Calculated properties

RbHgI (space group #129) was studied in r²SCAN+rVV10, where its energy of formation equals -1.04 eV/atom.